HfRh₂Ga in I4/mmm, No. 139
functional: HSE06
E_form: -1.16 eV per atom

BaPd₃Ga₂ in P6/mmm, No. 191
functional: PBEsol
E_form: -0.76 eV per atom

BaYAgSSe₂ in Cmcm, No. 63
functional: r2SCAN
E_form: -1.87 eV per atom

SrMgGaAl₂ in Imm2, No. 44
functional: PBEsol
E_form: -0.30 eV per atom

VTl₂F₄ in I4/mmm, No. 139
functional: rMS-RPBEl
remark: doubtful: it includes the strain energy of another functional's geometry
E_form: -1.99 eV per atom

LaMn₂GeSi in I4mm, No. 107
functional: SevenNet-0 (machine-learned potential)
E_form: -0.53 eV per atom

ZrCuSn in P6̄m2, No. 187
functional: optPBE-vdW
E_form: -0.32 eV per atom

CaAl₃Zn in I4mm, No. 107
functional: BEEF-vdW
E_form: -0.25 eV per atom

Au₂Ag₂Al in I4/mmm, No. 139
functional: r²SCAN+SOC
E_form: -0.20 eV per atom

gallium antimonide in P4₂/mnm, No. 136
functional: PET-OMAD-S (machine-learned potential)
E_form: -0.05 eV per atom
experiment: GaSb (F-43m): formation enthalpy -41.8 kJ/mol (298 K)

scheelite-type lanthanum arsenate
functional: r²SCAN+D3(BJ)-ATM
E_form: -2.64 eV per atom
experiment: LaAsO4 (P21/c): formation enthalpy -1556.9 kJ/mol (298 K)

Al₃BP₄ in R3m, No. 160
functional: r²SCAN+D3(BJ)
remark: doubtful: it includes the strain energy of another functional's geometry
E_form: -0.46 eV per atom

CuNO3 in R-3c
functional: MACE-MPA-0+D3(BJ) (machine-learned potential)
E_form: -0.40 eV per atom

HfRhP in F4̄3m, No. 216
functional: rSCAN
E_form: -1.11 eV per atom

Ni₂GeS₄ in I4̄2m, No. 121
functional: HSE06
remark: doubtful: it includes the strain energy of another functional's geometry
E_form: -0.17 eV per atom

GaInBi₂ in R3m, No. 160
functional: vdW-DF3-opt1
E_form: 0.07 eV per atom

MgCdZn₃S₅ in R3m, No. 160
functional: LDA
remark: doubtful: it includes the strain energy of another functional's geometry
E_form: -0.94 eV per atom

Mg₄ZnO₅ in I4/m, No. 87
functional: PBEsol
E_form: -2.49 eV per atom

SrMg2Pt in R3m
functional: WC
remark: doubtful: it includes the strain energy of another functional's geometry
E_form: -0.49 eV per atom

Pb₅S₂Te₃ in C2/m, No. 12
functional: TPSS
remark: doubtful: it includes the strain energy of another functional's geometry
E_form: -0.45 eV per atom

Al₅Ge₃ in P1, No. 1
functional: MACE-MPA-0 (machine-learned potential)
E_form: 0.12 eV per atom

Ta₄Rh₃Au in I4/mmm, No. 139
functional: HSE06
E_form: -0.45 eV per atom

ZnS in P42/mnm
functional: PET-OMAD-S (machine-learned potential)
E_form: -0.78 eV per atom
experiment: ZnS (sphalerite, F-43m): formation enthalpy -206 kJ/mol (298 K)

RbSnH in Ama2
functional: r2SCAN
E_form: -0.25 eV per atom

W4Si7Ge in Imm2
functional: r2SCAN
E_form: -0.25 eV per atom

Nb₃V in Cmcm, No. 63
functional: HSE06
remark: doubtful: it includes the strain energy of another functional's geometry
E_form: 0.06 eV per atom

SrTi₂C₂ in I4/mmm, No. 139
functional: RPA@PBEsol
remark: doubtful: it includes the strain energy of another functional's geometry
E_form: -0.25 eV per atom

KTlS in P3m1, No. 156
functional: HSE06
remark: doubtful: it includes the strain energy of another functional's geometry
E_form: -0.75 eV per atom

Mg₄SiSn in P4/mmm, No. 123
functional: rVV10
E_form: -0.12 eV per atom

AgMg₂AlO₄ in I4̄2m, No. 121
functional: rVV10
remark: doubtful: it includes the strain energy of another functional's geometry
E_form: -2.46 eV per atom

CaCrMnP₂ in I4̄m2, No. 119
functional: HSE06
remark: doubtful: it relaxed to a cell whose proportions differ from the given one's by over 8%
E_form: -0.55 eV per atom

Sr₂Ca₂AsS₂Cl in Imm2, No. 44
functional: r2SCAN
E_form: -2.19 eV per atom